DFT results

Ti₄AgAu₃Zn₈ (I4/mmm) by MACE-MPA-0 (machine-learned potential) -> Voigt–Reuss–Hill shear modulus 44.83 GPa, Hill Young's modulus EH 118.8 GPa, largest normal-mode wavenumber at the simulation cell's Brillouin-zone center 215.5 1/cm, νH 0.325, longitudinal sound speed in the polycrystalline material 4.353 km s⁻¹, isotropic aggregate VS 2.215 km s⁻¹
K₂PdSe₂ (Cmc2₁) by PBEsol -> Voigt–Reuss–Hill shear modulus 11.49 GPa, Hill Young's modulus EH 30.55 GPa, νH 0.330, longitudinal sound speed in the polycrystalline material 3.293 km s⁻¹, isotropic aggregate VS 1.659 km s⁻¹, Debye temperature from elastic constants 184.0 K
SbH₄Br (P4/nmm) by r2SCAN+D3(BJ) -> Voigt–Reuss–Hill shear modulus 10.11 GPa, Hill Young's modulus EH 25.96 GPa, stiffness matrix element C11 32.58 GPa, stiffness matrix element C12 9.54 GPa, stiffness matrix element C13 16.41 GPa, stiffness matrix element C33 31.24 GPa
Rh₇Pt₂ (P3̄1m) by PET-MAD-S 1.6 (machine-learned potential) -> Voigt–Reuss–Hill shear modulus 131.2 GPa, Hill Young's modulus EH 333.8 GPa, stiffness matrix element C11 430.0 GPa, stiffness matrix element C12 160.9 GPa, stiffness matrix element C13 139.7 GPa, stiffness matrix element C33 454.5 GPa
Ge₇C (Pmm2) by PET-OMat-S (machine-learned potential) -> Voigt–Reuss–Hill shear modulus 49.53 GPa, Hill Young's modulus EH 119.9 GPa, νH 0.210, empirical Vickers hardness estimate 7.478 GPa
In8P5As2Sb (Amm2) by PET-OMat-S (machine-learned potential) -> Voigt–Reuss–Hill shear modulus 27.97 GPa, Hill Young's modulus EH 71.00 GPa, νH 0.269, empirical Vickers hardness estimate 4.223 GPa
Au3Cu2 (C2/m) by PET-MAD-S 1.6 (machine-learned potential) -> Voigt–Reuss–Hill shear modulus 28.48 GPa, Hill Young's modulus EH 79.55 GPa, νH 0.397, longitudinal sound speed in the polycrystalline material 3.277 km s⁻¹, isotropic aggregate VS 1.357 km s⁻¹, Debye temperature from elastic constants 183.7 K
PtCoCu2 (I-4m2) by EAM (force field) -> Voigt–Reuss–Hill shear modulus 54.13 GPa, Hill Young's modulus EH 146.9 GPa, mixing energy relative to PtCu₃ and PtCo₃ in the I4/mmm structure 1.359 meV/atom, νH 0.357, longitudinal sound speed in the polycrystalline material 4.269 km s⁻¹, isotropic aggregate VS 2.014 km s⁻¹
RbKH₂I₄ (I422) by vdW-DF-cx -> Voigt–Reuss–Hill shear modulus 5.30 GPa, Hill Young's modulus EH 13.81 GPa, largest normal-mode wavenumber at the simulation cell's Brillouin-zone center 942.9 1/cm, mixing energy relative to KHI₂ and RbHI₂ in the I4/mcm structure 2.056 meV/atom, νH 0.304, longitudinal sound speed in the polycrystalline material 2.246 km s⁻¹
Ca2AlTaO6 (P21/c) by PBEsol -> Voigt–Reuss–Hill shear modulus 107.7 GPa, Hill Young's modulus EH 270.7 GPa, νH 0.256, longitudinal sound speed in the polycrystalline material 7.529 km s⁻¹, isotropic aggregate VS 4.310 km s⁻¹
Si₁₁Ge (C2) by Tersoff (force field) -> Voigt–Reuss–Hill shear modulus 29.85 GPa, Hill Young's modulus EH 74.42 GPa, largest normal-mode wavenumber at the simulation cell's Brillouin-zone center 527.3 1/cm, νH 0.246, empirical Vickers hardness estimate 4.508 GPa, longitudinal sound speed in the polycrystalline material 5.681 km s⁻¹
CdBe₂Se₃ (Cc) by PET-OMAD-S (machine-learned potential) -> Voigt–Reuss–Hill shear modulus 33.16 GPa, Hill Young's modulus EH 85.02 GPa, largest normal-mode wavenumber at the simulation cell's Brillouin-zone center 516.1 1/cm, νH 0.282, longitudinal sound speed in the polycrystalline material 4.637 km s⁻¹, isotropic aggregate VS 2.555 km s⁻¹